DFT results

r2SCAN+rVV10 predicts that MoSr2O5 (P21/c) has a density of 5.38 g/cm³, an energy above competing phases of -4 meV/atom and a cohesive energy of 5.91 eV/atom.

r2SCANh predicts that In2BaTe4 (Cccm) has a magnetic moment of 0.0 μB per atom.

r2SCAN meta-GGA gives Cd2La (10-12) (P6/mmm) a surface energy of 0.8 J/m².

r2SCAN meta-GGA gives NbMg2N3 (Ama2) a magnetic moment of 0.0 μB per atom.

r2SCAN+DMFT at 600 K with a fixed double counting, paramagnetic predicts that BiRhCo (P63/mmc) (double counting: fixed, bands: r2scan, kelvin: 600) has a paramagnet's gap by DMFT of 0.0 eV, a mass enhancement by DMFT of 1.46, an electronic heat capacity coefficient γ by DMFT, per formula unit of 10.4 mJ/(mol K²), a paramagnet's largest lasting local moment along one axis by DMFT of 0.26 μB and a largest instantaneous local moment along one axis by DMFT of 1.42 μB.

r2SCAN+rVV10 gives Ag5TiS4 (P4/mmm) a formation energy of -0.3 eV per atom.

r2SCAN+U gives NiTeO4 (P21/c) (remark: not an altermagnet) a spin polarisation of a current along its best direction of 0.00 %, a largest altermagnetic splitting of 0.00 eV and a mean altermagnetic splitting of 0.000 eV.

GGA-PBEsol gives the (110) surface of Ac2CoN2 (I4/mmm) a work function of 2.3 eV.

r2SCAN+rVV10 gives CoGeS4 (P1) (remark: the magnetic order is undecided) a magnetic moment of 0.1 μB per atom.

HSE06 hybrid DFT predicts that Bi4Ni4Zr3 (P-43m) has a calculated least direct gap of 1.19 eV and a calculated band gap with spin-orbit coupling of 0.68 eV.

r2SCAN+U predicts that FeMnF5 (Cmme) has a density of 3.62 g/cm³.

r2SCAN meta-GGA gives CrZn2N3 (Cmc21) a formation energy of -0.3 eV per atom.

r2SCAN+rVV10 gives BiPt2KFr3Sb3 (P21/m) a volume of 38 Å³ per atom.

r2SCAN+rVV10 predicts that HgKP (P63/mmc) has a magnetic moment of 0.0 μB per atom.

r2SCAN meta-GGA gives HfAlScMgO6 (R3) a magnetic moment of 0.0 μB per atom.

r2SCAN+D4 gives HgAg2GeTe4 (101) (I-4) a surface energy of 0.3 J/m².

r2SCAN+DMFT at 600 K with a fixed double counting predicts that AuMn3Zr2 (P63/mmc) (double counting: fixed, bands: r2scan, kelvin: 600) has a magnetic ions' share of the states at the poorer edge of the gap by DMFT, taken as 0 if there is no gap or a wide band sets it of 0.00 %.

As measured, Pd5Te (phase not stated) has a band gap of 0 eV (a metal, no gap). GGA-PBEsol gives Pd5Te (P6322) a calculated band gap of 0.0 eV.

r2SCAN meta-GGA gives Ta12LiO12 (P4/mmm) a density of 13.03 g/cm³, an energy above competing phases of 107 meV/atom, a cohesive energy of 7.32 eV/atom and a states at Fermi level of 0.30 per eV per atom.

r2SCAN meta-GGA predicts that lithium scandate (I41/amd) has a bulk modulus of 131 GPa.

r2SCAN meta-GGA predicts that Mo2VSi2 (P4/mbm) has a volume of 14 Å³ per atom.

r2SCAN+rVV10 gives CuAg2SbO4 (P2/c) a calculated band gap of 0.0 eV.

r2SCAN+U gives V2DyO4 (Fddd) (remark: 4f moments left out) a magnetic moment of 0.0 μB per atom.

r2SCAN meta-GGA predicts that BiFe3Ta3Sb2 (P3m1) has a bulk modulus of 182 GPa.

HSE06 hybrid DFT gives FeNi2SbO6 (R3) a calculated least direct gap of 3.53 eV, a density of 6.20 g/cm³ and an energy above competing phases of 34 meV/atom.

r2SCAN+rVV10 predicts that LiBa4GaSb4 (I222) has a calculated band gap of 0.6 eV.

r2SCAN+rVV10 gives InAu2YSe5 (P21/m) a calculated band gap of 0.4 eV.

As measured, YMoB4 (Pbam) has a band gap of 0.28 eV (resistivity vs temperature). HSE06 hybrid DFT gives YMoB4 (Pbam) a calculated band gap of 0.5 eV.

r2SCAN meta-GGA gives WFrCl7 (P1) a volume of 34 Å³ per atom.

As measured, FeV (CuZn type, Pm-3m) has a saturation moment per atom of 0.49 μB (0 K, ordered state). OFR2 gives FeV (Fd-3m) a magnetic moment of 0.5 μB per atom.

r2SCAN+rVV10 gives InGa3Sb4 (I-43m) a volume of 30 Å³ per atom.

r2SCAN meta-GGA predicts that ZrZn3O5 (Cmcm) has a formation energy of -2.2 eV per atom.